- the reaction H2* + F* → HF* + H* on Mo/N-terminated β-Mo2N(001): rev-vdW-DF2 r‡(H–H), breaking bond 1.86 Å, forming H-F bond distance at the TS 0.96 Å, TS imaginary mode frequency with a frozen slab (absolute value) 222 cm-1, Bader charge on the adsorbate in the transition state (net) -0.52 e, ZPE correction to the forward barrier -0.07 eV